Simulation summary

Compound	Symmetry	Method	Remark	Result
BaGaF5	P212121	DFT (r2SCAN)	-	elongation of the equilibrium morphology 1.1; particle flatness (Wulff model) 1.021; surface area fraction of the dominant form on the equilibrium crystal shape 58 %; average surface energy of the equilibrium crystal shape 0.39 J m-2; formation energy at a particle size of 5 nm -3.479 eV atom⁻¹; equilibrium morphology sphericity 0.83
Ca3InN3	P63/m, no. 176	DFT (r2SCAN)	-	elongation of the equilibrium morphology 1; particle flatness (Wulff model) 1.45; surface area fraction of the dominant form on the equilibrium crystal shape 41 %; average surface energy of the equilibrium crystal shape 0.88 J m-2; formation energy at a particle size of 5 nm -0.607 eV atom⁻¹; equilibrium morphology sphericity 0.88
SrAc5Te8	I-4	r2SCAN+rVV10	-	elongation of the equilibrium morphology 1; particle flatness (Wulff model) 1.02; average surface energy of the equilibrium crystal shape 0.67 J m-2; formation energy at a particle size of 5 nm -1.744 eV atom⁻¹; equilibrium morphology sphericity 0.97; proportion of the equilibrium crystal habit covered by {001} faces 3.1 %
CaLaFeVO6	Pc, no. 7	DFT (r2SCAN)	-	elongation of the equilibrium morphology 1.03; particle flatness (Wulff model) 1.036; average surface energy of the equilibrium crystal shape 1.13 J m-2; formation energy at a particle size of 5 nm -2.790 eV atom⁻¹; equilibrium morphology sphericity 0.95
Ca3Pt2Al	Fd-3m, no. 227	DFT (r2SCAN)	with most of the surface rearranged	elongation of the equilibrium morphology 1; particle flatness (Wulff model) 1; surface area fraction of the dominant form on the equilibrium crystal shape 60 %; average surface energy of the equilibrium crystal shape 0.585 J m-2; formation energy at a particle size of 5 nm -0.657 eV atom⁻¹; equilibrium morphology sphericity 0.92
Si4AsTe5	Immm, no. 71	r2SCAN+rVV10	with most of the surface rearranged	elongation of the equilibrium morphology 2.68; particle flatness (Wulff model) 1.22; surface area fraction of the dominant form on the equilibrium crystal shape 83 %; average surface energy of the equilibrium crystal shape 0.14 J m-2; formation energy at a particle size of 5 nm 0.266 eV atom⁻¹; equilibrium morphology sphericity 0.74
Gd6WO12	R-3	DFT (r2SCAN)	-	elongation of the equilibrium morphology 1; particle flatness (Wulff model) 1.107; surface area fraction of the dominant form on the equilibrium crystal shape 66 %; average surface energy of the equilibrium crystal shape 0.93 J m-2; formation energy at a particle size of 5 nm -3.402 eV atom⁻¹; equilibrium morphology sphericity 0.86
orthorhombic CaHfO3	-	DFT (r2SCAN)	-	elongation of the equilibrium morphology 1.04; particle flatness (Wulff model) 1.01; surface area fraction of the dominant form on the equilibrium crystal shape 41 %; average surface energy of the equilibrium crystal shape 1.45 J m-2; formation energy at a particle size of 5 nm -3.507 eV atom⁻¹; equilibrium morphology sphericity 0.937
TaNb3Te8	P-6m2	r2SCAN+rVV10	-	elongation of the equilibrium morphology 1; particle flatness (Wulff model) 3.43
Hf4SiN2	Cmcm, no. 63	DFT (r2SCAN)	-	elongation of the equilibrium morphology 1.16; particle flatness (Wulff model) 1.02; surface area fraction of the dominant form on the equilibrium crystal shape 50 %; average surface energy of the equilibrium crystal shape 1.85 J m-2; formation energy at a particle size of 5 nm -1.128 eV atom⁻¹; equilibrium morphology sphericity 0.90
Tl2O3	Ia-3	r2SCAN+rVV10	-	elongation of the equilibrium morphology 1; particle flatness (Wulff model) 1; surface area fraction of the dominant form on the equilibrium crystal shape 91 %; average surface energy of the equilibrium crystal shape 0.864 J m-2; formation energy at a particle size of 5 nm -0.735 eV atom⁻¹; equilibrium morphology sphericity 0.88
EuNiSi3	I4mm, no. 107	DFT (r2SCAN)	-	elongation of the equilibrium morphology 1.17; particle flatness (Wulff model) 1; surface area fraction of the dominant form on the equilibrium crystal shape 40 %; average surface energy of the equilibrium crystal shape 1.188 J m-2; formation energy at a particle size of 5 nm -0.424 eV atom⁻¹; equilibrium morphology sphericity 0.95
inverse Heusler Fe2CoSi	F-43m	DFT (r2SCAN)	-	elongation of the equilibrium morphology 1; particle flatness (Wulff model) 1; surface area fraction of the dominant form on the equilibrium crystal shape 54 %; average surface energy of the equilibrium crystal shape 2.407 J m-2; formation energy at a particle size of 5 nm -0.114 eV atom⁻¹; equilibrium morphology sphericity 0.96
NiPd2F9	P321, no. 150	DFT (r2SCAN)	-	elongation of the equilibrium morphology 1.09; particle flatness (Wulff model) 1; surface area fraction of the dominant form on the equilibrium crystal shape 90 %; average surface energy of the equilibrium crystal shape 0.37 J m-2; formation energy at a particle size of 5 nm -1.562 eV atom⁻¹; equilibrium morphology sphericity 0.83
La3Pd5Si	Imma	r2SCAN+rVV10	-	elongation of the equilibrium morphology 1.03; particle flatness (Wulff model) 1.06; surface area fraction of the dominant form on the equilibrium crystal shape 30 %; average surface energy of the equilibrium crystal shape 1.304 J m-2; formation energy at a particle size of 5 nm -0.693 eV atom⁻¹; equilibrium morphology sphericity 0.95
Zr2O	P312	DFT (r2SCAN)	-	elongation of the equilibrium morphology 1; particle flatness (Wulff model) 1.064; surface area fraction of the dominant form on the equilibrium crystal shape 40 %; average surface energy of the equilibrium crystal shape 1.76 J m-2; formation energy at a particle size of 5 nm -1.733 eV atom⁻¹; equilibrium morphology sphericity 0.94
CeNbO4	I41/a	DFT (r2SCAN)	-	elongation of the equilibrium morphology 1; particle flatness (Wulff model) 1.27; surface area fraction of the dominant form on the equilibrium crystal shape 34.6 %; average surface energy of the equilibrium crystal shape 0.98 J m-2; formation energy at a particle size of 5 nm -3.278 eV atom⁻¹; equilibrium morphology sphericity 0.95
FeCo4Ni4	I4/mmm, no. 139	DFT (r2SCAN)	-	elongation of the equilibrium morphology 1.028; particle flatness (Wulff model) 1; surface area fraction of the dominant form on the equilibrium crystal shape 54 %; average surface energy of the equilibrium crystal shape 2.38 J m-2; formation energy at a particle size of 5 nm 0.184 eV atom⁻¹; equilibrium morphology sphericity 0.95
Co5Al6	Immm, no. 71	DFT (r2SCAN)	-	elongation of the equilibrium morphology 1.1; particle flatness (Wulff model) 1.06; average surface energy of the equilibrium crystal shape 2.265 J m-2; formation energy at a particle size of 5 nm -0.244 eV atom⁻¹
Y5Al2Bi	I4/mcm	r2SCAN+rVV10	-	elongation of the equilibrium morphology 1; particle flatness (Wulff model) 1.24; surface area fraction of the dominant form on the equilibrium crystal shape 20 %; average surface energy of the equilibrium crystal shape 1.20 J m-2; formation energy at a particle size of 5 nm -0.301 eV atom⁻¹; equilibrium morphology sphericity 0.96
ordered Mg0.875Cd0.125	P-6m2, no. 187	DFT (r2SCAN)	-	elongation of the equilibrium morphology 1; particle flatness (Wulff model) 1.08; surface area fraction of the dominant form on the equilibrium crystal shape 42 %; average surface energy of the equilibrium crystal shape 0.68 J m-2; formation energy at a particle size of 5 nm 0.093 eV atom⁻¹; equilibrium morphology sphericity 0.93
CaNi2Zn3	P6/mmm	r2SCAN+rVV10	-	elongation of the equilibrium morphology 1.09; particle flatness (Wulff model) 1; surface area fraction of the dominant form on the equilibrium crystal shape 31 %; average surface energy of the equilibrium crystal shape 1.552 J m-2; formation energy at a particle size of 5 nm -0.119 eV atom⁻¹; equilibrium morphology sphericity 0.97
MnAu3(IO3)6	P-1	DFT (r2SCAN)	with most of the surface rearranged	elongation of the equilibrium morphology 1.28; particle flatness (Wulff model) 1.16; surface area fraction of the dominant form on the equilibrium crystal shape 27 %; average surface energy of the equilibrium crystal shape 0.26 J m-2
ScOs2	Fd-3m, no. 227	r2SCAN+rVV10	-	elongation of the equilibrium morphology 1; particle flatness (Wulff model) 1; average surface energy of the equilibrium crystal shape 2.914 J m-2; formation energy at a particle size of 5 nm 0.047 eV atom⁻¹; equilibrium morphology sphericity 0.98
Ca5Ge2Bi	I4/mcm	r2SCAN+rVV10	-	elongation of the equilibrium morphology 1; particle flatness (Wulff model) 1.11; average surface energy of the equilibrium crystal shape 0.867 J m-2; formation energy at a particle size of 5 nm -0.685 eV atom⁻¹; equilibrium morphology sphericity 0.97
ScNi12B6	Cmc21, no. 36	DFT (r2SCAN)	-	elongation of the equilibrium morphology 1.01; particle flatness (Wulff model) 1.001; surface area fraction of the dominant form on the equilibrium crystal shape 15 %; average surface energy of the equilibrium crystal shape 2.28 J m-2; formation energy at a particle size of 5 nm -0.181 eV atom⁻¹; equilibrium morphology sphericity 0.97
ZrRh	Pnma	DFT (r2SCAN)	-	elongation of the equilibrium morphology 1.04; particle flatness (Wulff model) 1.08; surface area fraction of the dominant form on the equilibrium crystal shape 23 %; average surface energy of the equilibrium crystal shape 1.887 J m-2; formation energy at a particle size of 5 nm -0.603 eV atom⁻¹; equilibrium morphology sphericity 0.95
YMnCo3B	P6/mmm	DFT (r2SCAN)	-	elongation of the equilibrium morphology 1.04; particle flatness (Wulff model) 1; surface area fraction of the dominant form on the equilibrium crystal shape 43 %; average surface energy of the equilibrium crystal shape 2.06 J m-2; formation energy at a particle size of 5 nm -0.058 eV atom⁻¹; equilibrium morphology sphericity 0.97
Lu3HgSn6	Cmmm	r2SCAN+rVV10	-	elongation of the equilibrium morphology 1.05; particle flatness (Wulff model) 1.01; surface area fraction of the dominant form on the equilibrium crystal shape 24 %; average surface energy of the equilibrium crystal shape 1.013 J m-2; formation energy at a particle size of 5 nm -0.298 eV atom⁻¹; equilibrium morphology sphericity 0.95
ScAsTe	Pnma	r2SCAN+rVV10	-	elongation of the equilibrium morphology 1.13; particle flatness (Wulff model) 1.07; surface area fraction of the dominant form on the equilibrium crystal shape 32 %; average surface energy of the equilibrium crystal shape 0.81 J m-2; formation energy at a particle size of 5 nm -0.992 eV atom⁻¹; equilibrium morphology sphericity 0.946
Tb3MgIn2	P-3m1, no. 164	r2SCAN+rVV10	-	elongation of the equilibrium morphology 1.01; particle flatness (Wulff model) 1; surface area fraction of the dominant form on the equilibrium crystal shape 36 %; average surface energy of the equilibrium crystal shape 1.24 J m-2; equilibrium morphology sphericity 0.96
rock-salt LaO	Fm-3m, no. 225	DFT (r2SCAN)	-	elongation of the equilibrium morphology 1; particle flatness (Wulff model) 1; surface area fraction of the dominant form on the equilibrium crystal shape 63 %; average surface energy of the equilibrium crystal shape 0.916 J m-2; formation energy at a particle size of 5 nm -2.926 eV atom⁻¹; equilibrium morphology sphericity 0.90